Simulation summary

According to r²SCAN+rVV10, Rb3(OH)3·2H2O in P1 has a calculated band gap of 4.6 eV.
At the r²SCAN+U level, NiRuF7 in Imma shows a volume of 14 Å³ per atom.
At the r2SCAN meta-GGA level, CsNiO in Cmcm shows a volume of 25 Å³ per atom.
At the GGA-PBE level, ZrV2N2 in R-3m shows a volume of 11 Å³ per atom.